First-principles data

With DFT (PBEsol), we obtain for LaMn2Ge2N (Cmmm) (+2% biaxial strain in the (001) plane) a D(E) averaged from about 0.4 eV below to about 0.4 eV above E_F of 0.663 states/eV per atom, a highest zone-center phonon frequency of the computed cell of 484.8 cm-1, a maximum spin magnetic moment on a single atom of 2.215 μ_B, a strain energy of 9.585 meV atom⁻¹ and an average of the two in-plane principal stresses (tension taken as positive) of 5.065 GPa.

With rSCAN, we obtain for NbSeS₄ (C2/c, #15) a D(E) averaged from about 0.4 eV below to about 0.4 eV above E_F of 0.315 states/eV per atom.

Calculations on Ta₂Nb₂Pt (Cm, #8) with DFT (LDA) yield a D(E) averaged from about 0.4 eV below to about 0.4 eV above E_F of 0.831 states/eV per atom.

Calculations on LaPd₂Pt₂Ag (Imm2, #44) with DFT (r2SCAN) yield a D(E) averaged from about 0.4 eV below to about 0.4 eV above E_F of 0.618 states/eV per atom.

Calculations on Cu8SnSi (P4/m) with DFT (r2SCAN) (remark: doubtful) yield a D(E) averaged from about 0.4 eV below to about 0.4 eV above E_F of 0.244 states/eV per atom.

With DFT (PBEsol), we obtain for AlSnSe2 (I4/mcm) a D(E) averaged from about 0.4 eV below to about 0.4 eV above E_F of 0.291 states/eV per atom, a Hill shear modulus of 14.24 GPa, a Young's modulus (Voigt–Reuss–Hill average) of 38.07 GPa, a stiffness matrix element C11 of 65.36 GPa, a stiffness matrix element C12 of 36.20 GPa and a stiffness matrix element C13 of 11.75 GPa.

Calculations on VCr3B8 (P6/mmm) with DFT (PBEsol) yield a D(E) averaged from about 0.4 eV below to about 0.4 eV above E_F of 0.612 states/eV per atom, a spin polarisation near the Fermi level of 34.83 %, a Hill shear modulus of 184.6 GPa, a Young's modulus (Voigt–Reuss–Hill average) of 451.9 GPa, a stiffness matrix element C11 of 631.4 GPa and a stiffness matrix element C12 of 162.6 GPa.

With MN15-L, we obtain for VMo₃Cu₄Al₄ (I4mm, #107) (at 16 GPa) a D(E) averaged from about 0.4 eV below to about 0.4 eV above E_F of 0.442 states/eV per atom.

Calculations on NbAg₂ (P6/mmm, #191) with DFT (r2SCAN) yield a D(E) averaged from about 0.4 eV below to about 0.4 eV above E_F of 0.356 states/eV per atom and a highest zone-center phonon frequency of the computed cell of 216.8 cm-1.

With DFT (r2SCAN), we obtain for Co₂Ni₄AlGe₅ (I4/mmm, #139) a D(E) averaged from about 0.4 eV below to about 0.4 eV above E_F of 0.402 states/eV per atom, a spin polarisation near the Fermi level of -8.65 % and a maximum spin magnetic moment on a single atom of 0.982 μ_B.

Calculations on MgLaAgSiGe (C2221) with DFT (r2SCAN) yield a D(E) averaged from about 0.4 eV below to about 0.4 eV above E_F of 0.392 states/eV per atom, a highest zone-center phonon frequency of the computed cell of 344.6 cm-1 and a mixing energy relative to MgLaAgSi₂ and MgLaAgGe₂ in the I4̄m2 structure of 2.276 meV atom⁻¹.

Calculations on ScTi₅ (P6̄2m, #189) with r2SCAN+SOC yield a D(E) averaged from about 0.4 eV below to about 0.4 eV above E_F of 1.057 states/eV per atom.

With vdW-DF, we obtain for Zr₂N (Pnnm, #58) a D(E) averaged from about 0.4 eV below to about 0.4 eV above E_F of 0.548 states/eV per atom.

Calculations on Mn4BC (I422) with HSE03 yield a D(E) averaged from about 0.4 eV below to about 0.4 eV above E_F of 0.755 states/eV per atom and a highest zone-center phonon frequency of the computed cell of 620.1 cm-1.

Calculations on Zr6AlGa2N3 (C2/m) with hybrid DFT (HSE06) yield a D(E) averaged from about 0.4 eV below to about 0.4 eV above E_F of 0.301 states/eV per atom, a Hill shear modulus of 89.06 GPa, a Young's modulus (Voigt–Reuss–Hill average) of 223.5 GPa, a highest zone-center phonon frequency of the computed cell of 531.2 cm-1, a mixing energy relative to Zr₂GaN and Zr₂AlN in the R3̄m structure of 2.638 meV atom⁻¹ and an isotropic Poisson ratio (VRH) of 0.255.

With DFT (LDA), we obtain for Mo₂IrRu₅Al₄ (I4/mmm, #139) a D(E) averaged from about 0.4 eV below to about 0.4 eV above E_F of 0.488 states/eV per atom.